DFT results

crystal  case  functional  remark  nuclear quadrupole coupling constant C_Q of ¹⁷O [MHz]  quadrupolar asymmetry parameter η$_{Q}$
non-crystalline InGaZnO$_{4}$  O atom (bonded to 1 In and 3 Zn; to 1 In and 2 Zn without the defect; 2.89 Å from the defect) at interstitial H (charge -1; as a hydroxyl; nearest metals Zn at 2.2 Å, Zn at 2.4 Å, In at 2.8 Å, Ga at 2.9 Å and Zn at 3.1 Å)  DFT-r2SCAN  such values missed their lab check; a learned potential made the glass; metals trap two of the electrons, and in HSE06 such forms are almost never as stable as charge +1; includes a lasting rearrangement of the glass; the sign means little, as η is near 1  2.34  0.94